Task: estimate the r²SCAN+rVV10 result for Ir on W's site in free-standing monolayer 2H-WSe2 (remark: not checked against measurements).
Answer: formation energy when neutral (from fcc Ir and bcc W) 3.27 eV